LAK on r2SCAN geometries predicts that a Zn atom (bonded to 4 O; 3.75 Å from the defect) at an O vacancy holding one H (charge -1; as H on metal; the missing O was bonded to 1 Ga and 3 Zn; nearest metals Zn at 1.4 Å, Zn at 1.4 Å, Zn at 1.6 Å, Zn at 3.4 Å and Zn at 3.4 Å) in amorphous In-Ga-Zn oxide (In:Ga:Zn = 1:3:6) (remark: such values missed their lab check; a learned potential made the glass; metals trap two of the electrons, and in HSE06 such forms are almost never as stable as charge +1) has a QCC C_Q for Zn-67 of 21.9 MHz. LAK on r2SCAN geometries predicts that a Zn atom (bonded to 5 O; 3.38 Å from the defect) at interstitial H (charge -1; as H on metal; nearest metals Zn at 1.7 Å, In at 1.8 Å, Zn at 2.6 Å, Ga at 3.2 Å and Zn at 3.2 Å) in amorphous In-Ga-Zn oxide (In:Ga:Zn = 1:1:4) (remark: such values missed their lab check; a learned potential made the glass; usually not the lowest form at this charge) has a QCC C_Q for Zn-67 of 16.3 MHz. r2SCAN with semicore states gives a Zn atom (bonded to 5 O at 1.91 to 2.45 Å) in a-InGaZnO$_{4}$ model prepared by cooling at 3 K/ps (defect-free, quenched sample 1) (remark: such values missed their lab check; a learned potential made the glass; the sign means little, as η is near 1) a QCC C_Q for Zn-67 of 19.5 MHz. LAK on r2SCAN geometries predicts that a Zn atom (bonded to 4 O at 1.90 to 2.10 Å) in amorphous indium zinc oxide with an atomic In:Zn ratio of 2:1 (defect-free, quenched sample 2) (remark: such values missed their lab check; a learned potential made the glass) has a QCC C_Q for Zn-67 of 19.9 MHz. LAK on r2SCAN geometries predicts that a Zn atom (bonded to 4 O at 1.91 to 2.03 Å) in amorphous gallium zinc oxide with an atomic Ga:Zn ratio of 1:5 (defect-free, quenched sample 1) (remark: such values missed their lab check; a learned potential made the glass) has a QCC C_Q for Zn-67 of 13.9 MHz. r²SCAN predicts that a Zn atom (bonded to 4 O; to 5 O without the defect; 2.25 Å from the defect) at an O vacancy (charge 0; the missing O was bonded to 1 In, 1 Ga and 2 Zn; nearest metals In at 1.5 Å, Zn at 2.2 Å, Zn at 2.3 Å, Ga at 2.7 Å and Zn at 3.5 Å) in amorphous In-Ga-Zn oxide (In:Ga:Zn = 1:1:2) (remark: such values missed their lab check; a learned potential made the glass) has a QCC C_Q for Zn-67 of -21.5 MHz and a η (EFG) of 0.18. HSE06 on r2SCAN geometries predicts that a Zn atom (bonded to 4 O; 3.98 Å from the defect) at an O vacancy (charge 0; the missing O was bonded to 1 In, 1 Ga and 2 Zn; nearest metals Ga at 1.5 Å, Zn at 1.5 Å, Zn at 2.3 Å, In at 2.7 Å and Ga at 3.4 Å) in In-Ga-Zn oxide (amorphous, 1:3:2 metal atomic ratio) (remark: such values missed their lab check; a learned potential made the glass) has a QCC C_Q for Zn-67 of 31.8 MHz. r²SCAN predicts that a Zn atom (bonded to 4 O at 1.93 to 1.99 Å) in In-Ga-Zn oxide (amorphous, 2:1:3 metal atomic ratio) (defect-free, quenched sample 1) (remark: such values missed their lab check; a learned potential made the glass) has a QCC C_Q for Zn-67 of -14.4 MHz and a η (EFG) of 0.50.